Computed values

r2SCAN meta-GGA gives Pd7InSb2As2 (I4/mmm) an ε_2^inter(3 eV) of 9.5 and an ε_2^inter(5 eV) of 4.6.

r2SCAN meta-GGA predicts that La2FeCo3 (Cmcm) has a shortest Co–Co distance of 2.40 Å, a Fe–Co nearest-neighbor distance of 2.49 Å and a La–Co nearest-neighbor distance of 2.99 Å.

r2SCAN meta-GGA predicts that HfPdIn5 (#123) has a wavelength of the dip in R(λ) of 570 nm and a reflectivity at the dip of 59 %.

r2SCAN meta-GGA gives Fe7Ge (#139) a Fe 3d PDOS at E_F (states/eV/Fe atom) of 0.44, a Ge 4s PDOS at E_F (states/eV/Ge atom) of 0.042 and a Ge 4p PDOS at E_F (states/eV/Ge atom) of 0.24.

r2SCAN+rVV10 predicts that BaNi (#194) has an E_form of 0.0 eV/atom.

r2SCAN+U shifted to the HSE06 gap gives PbFeCr2F8 (#2) a refractive index n (λ → ∞) of 1.66, an electronic contribution to the dielectric constant of 2.77, a real part of the complex refractive index at 589 nm of 1.70, a birefringence in the long-wavelength limit of 0.029, a Δn at 589 nm of 0.048 and an Abbe number V_d of 26.

r2SCAN meta-GGA gives SrAuZnSn2 (#119) an ε_2^inter(3 eV) of 14 and an ε_2^inter(5 eV) of 4.8.

r2SCAN+SOC gives V4Ru5Pd (#123) a magnetocrystalline anisotropy energy per unit volume of 0.011 MJ/m³, an E_MCA of 0.0047 meV per magnetic atom and a spin-only magnetisation of 0.08 T.

r2SCAN meta-GGA gives Y5Ni2Al (I4/mcm) an average volume per atom of 24 A^3/atom.

r2SCAN meta-GGA predicts that TiFeRuIr (F-43m) has an average volume per atom of 14 A^3/atom.

r2SCAN meta-GGA predicts that Rh2Sn3 (#194) has a Rh 4d PDOS at E_F (states/eV/Rh atom) of 0.35, a Sn 5s PDOS at E_F (states/eV/Sn atom) of 0.043 and a Sn 5p PDOS at E_F (states/eV/Sn atom) of 0.24.

r2SCAN meta-GGA predicts that Ca3NiGa3Si2 (#189) has a real dielectric function ε_1(633 nm) of 5.2 and an imaginary part of the dielectric function at 633 nm of 31.

r2SCAN meta-GGA predicts that Ba3ZnRuIrO9 (#164) has a number of 5d electrons per iridium atom in filled states of 6.4, a DOS-weighted average of E − E_VBM over occupied Ir 5d states of -4.66 eV, a number of 2p electrons per oxygen atom in filled states of 5.0 and a DOS-weighted average of E − E_VBM over occupied O 2p states of -3.73 eV.

r2SCAN+rVV10 predicts that Y6GeSb2Se3 (#12) has a bare intraband plasma frequency ħω_p of 3.89 eV, a lowest unscreened intraband plasma energy over electric-field directions of 3.76 eV, an energy of the lowest-lying plasmon of 1.13 eV, an energy width of the transparent range above the plasmon of 0.00 eV, a solar energy absorption of an opaque layer of 62 % and a T_vis of a 10 nm film of 47 %.

r2SCAN meta-GGA predicts that Pt5GaSi (P4/mmm) has a modulus of elasticity in shear of 82.8 GPa, a Young modulus of 222 GPa, a Poisson's ratio ν of 0.34, a mass density of 16.8 g/cm³, a B of 232 GPa and a universal anisotropy index (5G_V/G_R + K_V/K_R − 6) of 0.44.

r2SCAN+rVV10 gives C12H8CuN4S2 (#15) a Cu local moment of 0.67 μ_B.

r2SCAN meta-GGA gives Sr2CeO4 (distrontium cerate) (#55) an electron density-of-states effective mass of 24 mₑ, a conduction-band effective DOS at room temperature of 3e+21 cm^-3, an energy of the next conduction band above the lowest one of 0.00 eV, a hole effective mass m_h* of 5.0 mₑ, a hole density-of-states effective mass of 4.2 mₑ and a 300 K effective density of valence-band states N_V of 2.1e+20 cm^-3.

r2SCAN meta-GGA predicts that Ca2CuZn3 (#69) has a σ_abs/V for a small spherical nanoparticle in water at λ = 400–700 nm of 28 μm²/μm³ and a σ_abs/V for a small spherical nanoparticle in water at λ = 700–1350 nm of 4.7 μm²/μm³.

r2SCAN+rVV10 gives Ba2RhCu2 (#166) a Ba 5d PDOS at E_F (states/eV/Ba atom) of 0.94, a Rh 4d PDOS at E_F (states/eV/Rh atom) of 0.50 and a Cu 3d PDOS at E_F (states/eV/Cu atom) of 0.13.

r2SCAN meta-GGA gives Y5AgZn4 (P4/mmm) (remark: metallic, and in good metals electrons carry most of the heat) a bulk modulus divided by modulus of rigidity of 1.88, a longitudinal speed of sound of 4.39 km/s, a transverse acoustic velocity of 2.45 km/s, a Debye velocity of 2.73 km/s, a Debye temperature of 286 K and a lower limit of lattice thermal conductivity of 0.64 W/(m K).

r2SCAN meta-GGA gives Ca2Rh3ZnGa4 (#115) an average volume per atom of 18 A^3/atom.

r2SCAN meta-GGA gives Ba3Mg7Ge4 (#12) a real dielectric function ε_1(633 nm) of 6.2 and an imaginary part of the dielectric function at 633 nm of 19.

r2SCAN meta-GGA gives BaTaRuAs2 (#119) a CIELAB lightness of 68, a CIE 1976 a* coordinate of -1, a CIE 1976 b* coordinate of -2 and a CIELAB chroma C* of 2.

r2SCAN+rVV10 gives C11H10N4O3S2 (#2) a VB1–VB2 splitting of 0.02 eV.